Q: What does LDA give for orthorhombic TaTi$_2$Al$_6$ (space group C222)?
A: The calculated energy band gap is 0.00 eV.

Task: estimate the AM05 result for tetragonal La$_2$FeScO$_6$ (space group P4/mmm) (at 20 GPa).
Answer: calculated energy band gap 0.00 eV